Calculated properties

* SrLa6Te8 [#225]: r²SCAN+rVV10 n(La 5d) per atom summed over filled states 2.1, n(La 4f) per atom summed over filled states 0.2, La 4f-band center vs. EF (occupied states) -2.32 eV, n(Te 5s) per atom summed over filled states 1.6, Te 5s-band center vs. EF (occupied states) -11.79 eV, n(Te 5p) per atom summed over filled states 4.5
* SrTiN2 [#129]: r2SCAN meta-GGA n(Ti 3d) per atom summed over filled states 2.3, barycentre of the filled part of the Ti 3d band referenced to the valence band edge Ev -2.60 eV, n(N 2p) per atom summed over filled states 4.4, barycentre of the filled part of the N 2p band referenced to the valence band edge Ev -2.05 eV
* Y5P4O [#79]: r2SCAN meta-GGA n(Y 4d) per atom summed over filled states 1.9, Y 4d-band center vs. EF (occupied states) -3.66 eV, n(P 3p) per atom summed over filled states 4.0, P 3p-band center vs. EF (occupied states) -3.08 eV, n(O 2p) per atom summed over filled states 4.9, O 2p-band center vs. EF (occupied states) -4.89 eV
* K3Sc(IO3)6 [#2]: r2SCAN meta-GGA n(K 3p) per atom summed over filled states 6.0, barycentre of the filled part of the K 3p band referenced to the valence band edge Ev -10.96 eV, n(Sc 3d) per atom summed over filled states 1.1, barycentre of the filled part of the Sc 3d band referenced to the valence band edge Ev -3.04 eV, n(I 5p) per atom summed over filled states 2.2, barycentre of the filled part of the I 5p band referenced to the valence band edge Ev -4.97 eV
* MoPd5Zn4 [P4/mmm]: r2SCAN meta-GGA n(Mo 4d) per atom summed over filled states 5.2, Mo 4d-band center vs. EF (occupied states) -2.46 eV, n(Pd 4d) per atom summed over filled states 9.5, Pd 4d-band center vs. EF (occupied states) -3.40 eV, n(Zn 3d) per atom summed over filled states 10, Zn 3d-band center vs. EF (occupied states) -7.49 eV
* La2OI3 [#12]: r²SCAN+rVV10 n(La 5d) per atom summed over filled states 1.5, barycentre of the filled part of the La 5d band referenced to the valence band edge Ev -3.62 eV, n(La 4f) per atom summed over filled states 0.2, barycentre of the filled part of the La 4f band referenced to the valence band edge Ev -3.19 eV, n(O 2p) per atom summed over filled states 4.7, barycentre of the filled part of the O 2p band referenced to the valence band edge Ev -4.93 eV
* Co3Pd4 [#12]: r2SCAN meta-GGA n(Co 3d) per atom summed over filled states 7.6, Co 3d-band center vs. EF (occupied states) -2.79 eV, n(Pd 4d) per atom summed over filled states 9.3, Pd 4d-band center vs. EF (occupied states) -3.23 eV
* LaRu2Ga5 [Immm]: r2SCAN meta-GGA n(Ga 4s) per atom summed over filled states 1.0, Ga 4s-band center vs. EF (occupied states) -6.59 eV, n(Ga 4p) per atom summed over filled states 1.9, Ga 4p-band center vs. EF (occupied states) -3.43 eV
* MnSn3Br6Cl2 [#12]: r²SCAN+U+rVV10 n(Mn 3d) per atom summed over filled states 5.2, barycentre of the filled part of the Mn 3d band referenced to the valence band edge Ev -3.98 eV, n(Sn 5s) per atom summed over filled states 2.0, barycentre of the filled part of the Sn 5s band referenced to the valence band edge Ev -5.16 eV, n(Sn 5p) per atom summed over filled states 1.4, n(Br 4p) per atom summed over filled states 5.4
* La4Co2Ag5 [#10]: r2SCAN meta-GGA n(La 5d) per atom summed over filled states 2.3, La 5d-band center vs. EF (occupied states) -2.01 eV, n(La 4f) per atom summed over filled states 0.2, La 4f-band center vs. EF (occupied states) -1.74 eV, n(Co 3d) per atom summed over filled states 7.9, Co 3d-band center vs. EF (occupied states) -1.83 eV
* K2CrH2F8 [#14]: r²SCAN+U n(F 2p) per atom summed over filled states 5.6, barycentre of the filled part of the F 2p band referenced to the valence band edge Ev -2.90 eV
* BaMgRhGa2 [P4/mmm]: r2SCAN meta-GGA n(Ba 5p) per atom summed over filled states 5.9, Ba 5p-band center vs. EF (occupied states) -14.05 eV, n(Rh 4d) per atom summed over filled states 8.5, Rh 4d-band center vs. EF (occupied states) -3.16 eV, n(Ga 4s) per atom summed over filled states 1.4, Ga 4s-band center vs. EF (occupied states) -6.37 eV